Computed values

r2SCAN+rVV10 gives a surface Si atom (bonded to 4 O, and to O of the adsorbate; 1.3 Å below the adsorbate-free surface's top heavy atom) beside intact adsorbed Hf(OMe)4 on non-crystalline SiO2 carrying 4.1 fluorine atoms per nm² of surface (areal coverage of 0.69 per square nanometer) (remark: one small patch, and a learned potential made the glass; the surface is metastable, as it has a lower form; at best metastable, as a reacted form is lower) a distance from Si to its nearest bonded O neighbour of 1.65 Å, a max. Si-O bond distance of 1.82 Å and a d(Si–O_ads) of 1.74 Å.